Calculated properties

With LDA, we obtain for a bilayer of MoSiGeN4 (N-Si-N-Mo-N-Ge-N from the bottom) on MoSi2N4 in AbBcBbA CaAbAaC stacking (stacking listed bottom to top, anions in uppercase, layers strained to a common in-plane lattice constant) (remark: not checked against measurements) a total energy relative to AbBcBbA BcCaCcB stacking of 0.02 meV per unit cell, a van der Waals gap (distance between facing atomic planes) of 2.994 Å, a ΔV (top vacuum − bottom vacuum) of -718.1 mV, an interlayer shear mode of rigid layers of 16.5 cm-1 and a rigid-layer compressional mode frequency of 26.8 cm-1.

Calculations on a parallel bilayer of MoSi2N4 with its upper layer shifted 5/12 of the cell's long diagonal from AbBcBbA AbBcBbA stacking (at -4% biaxial strain, sites lettered from the bottom, anions in capitals, AbBcBbA BcCaCcB is at 1/3) with r2SCAN+rVV10 (remark: not checked against measurements) yield a total energy relative to AbBcBbA BcCaCcB stacking of 5.05 meV per unit cell, a van der Waals gap (distance between facing atomic planes) of 3.024 Å and a ΔV (top vacuum − bottom vacuum) of 55.1 mV.